formula	space group	case	method	remark	result
Ta5W4Pd	P4/mmm	neutral Ta-on-W antisite (8-fold site), 40-atom cell, from the pure elements	GGA-PBEsol	-	energy of formation 0.12 eV
monoclinic SnGaBaSb3	P2_1/m, no. 11	neutral Sb vacancy (next to 2 Ba, 3 Ga and 1 Sn), 24-atom cell	r²SCAN+SOC	-	DOS within ~0.4 eV of EF 0.337 states/eV per atom
tetragonal FeCo2	I4/mcm, no. 140	-	GGA-PBEsol	-	DOS within ~0.2 eV of EF 1.131 states/eV per atom; spin polarization ratio near the Fermi energy 2.25 %; maximum atom-resolved spin moment 1.653 μB
tetragonal Pd7ZrAs2	I4/mmm, no. 139	-	r²SCAN	-	DOS within ~0.2 eV of EF 0.410 states/eV per atom
TiWNi2Si2	P21/m	(010) surface, 9.0 Å film	optB86b-vdW	-	work function Φ 4.80 eV
orthorhombic VCuRb2S4(010) surface	Fddd, no. 70	16.6 Å film	HSE	-	computed minimum direct band gap 1.930 eV
CsCl-type InYb	-	-	HSE	-	DOS within ~0.4 eV of EF 0.402 states/eV per atom
trigonal Fe3SrBa2O9	P-3m1, no. 164	-	HSE	-	net spin moment 0.80 μB per atom
tetragonal CrMo2TaN2	P4mm, no. 99	-	GGA-PBEsol	-	DOS within ~0.4 eV of EF 0.479 states/eV per atom; spin polarization ratio near the Fermi energy 21.85 %; maximum atom-resolved spin moment 1.799 μB
tetragonal CrPdO4(110) surface	I4_1md, no. 109	8.9 Å film	MGGAC	-	work function Φ 6.90 eV
chalcopyrite zinc germanium arsenide	-	Se incorporated on the Zn sublattice, 1 in 16	MS0	doubtful: it includes the strain energy of another functional's geometry	substitution energy 2.54 eV
211 MAX phase AlTa2C(10-10) surface	-	13.3 Å film	r²SCAN	-	surface energy γ 3.18 J/m2
orthorhombic SnAg2S2Te	Cmc2_1, no. 36	-	r²SCAN	-	average volume per atom 27.3 Å3/atom
trigonal Hf3Sc2N4(10-10) surface	P-3m1, no. 164	8.3 Å film	GGA-PBEsol	-	DOS within ~0.2 eV of EF 0.567 states/eV per atom
AsP	-	Pb incorporated on the As sublattice in a sheet, 1 in 16	HSE	doubtful: a missing or small moment may come from starting with too little spin, or none	substitution energy 1.49 eV
orthorhombic In3Fe2Sr	Cmcm, no. 63	Ga incorporated on the In sublattice (8-fold site), 1 in 12	HSE	not the ground state	DOS within ~0.4 eV of EF 0.333 states/eV per atom; spin polarization ratio near the Fermi energy -31.18 %; total magnetic moment per cell 22.83 μB; maximum atom-resolved spin moment 3.062 μB
CdZnTe2	I-42d	-	r²SCAN	-	Voigt–Reuss–Hill shear modulus 19.35 GPa; isotropic Young's modulus in the Voigt–Reuss–Hill (VRH) scheme 50.80 GPa; second-order elastic constant C11 62.11 GPa; second-order elastic constant C12 37.26 GPa; second-order elastic constant C13 36.96 GPa; second-order elastic constant C33 59.91 GPa
cubic lithium chloride(110) surface	F-43m, no. 216	7.7 Å film	LAK	-	ionization potential 8.04 eV
rhombohedral Al8HfSc3	R3m, no. 160	Y incorporated on the Sc sublattice (next to 12 Al, 1 Hf and 3 Sc), 1 in 12	r²SCAN	-	a-axis lattice constant 5.330 Å; unit-cell edge length c 26.12 Å; average bond length at the dopant site (16 nearest neighbors) 3.196 Å; relative variation of the volume per atom 0.773 %
RhAu2Bi4	C2/m	neutral Bi vacancy (site 1 of 3), 28-atom cell, from the pure elements	GGA-PBEsol	-	energy of formation 1.55 eV
monoclinic SnPb3S4(010) surface	P2_1/m, no. 11	8.3 Å film	r²SCAN+rVV10	-	electron affinity 3.19 eV
cubic Rh4LaMg	F-43m, no. 216	neutral Rh vacancy, 24-atom cell	SCAN+rVV10	-	DOS within ~0.4 eV of EF 0.847 states/eV per atom
tetragonal TaHfGe	I4/mmm, no. 139	Si incorporated on the Ge sublattice, 1 in 10	HSE	-	DOS within ~0.4 eV of EF 0.339 states/eV per atom
AgRbS3	-	(001)-oriented film, about 10 Å thick (on the ordered crystal's own axes), with O for the outermost S	HSE	-	electron affinity 2.56 eV